Simulation summary

| Compound | Case | Theory | Remark | ¹⁷O quadrupole coupling C_Q (eQV_zz/h) [MHz] |
|---|---|---|---|---|
| InGaZnO4 in a low-density amorphous state at 5.24 g/cm³ | O atom (bonded to 1 In, 1 Ga and 1 Zn; 2.95 Å from the defect) at interstitial H (charge -1; as H on metal; nearest metals Ga at 1.5 Å, Zn at 2.7 Å, Ga at 2.8 Å, Ga at 3.0 Å and In at 3.0 Å) | LAK on r²SCAN geometries | such values missed their lab check; a learned potential made the glass; usually not the lowest form at this charge | 4.19 |